Task: estimate the LAK on r2SCAN geometries result for an O atom (bonded to 1 In, 2 Ga and 1 Zn at 1.85 to 2.34 Å) in amorphous InGaZnO4 (cooled at 270 K/ps) (defect-free, quenched sample 5) (remark: such values missed their lab check; a learned potential made the glass).
Answer: oxygen-17 quadrupolar coupling C_Q 3.48 MHz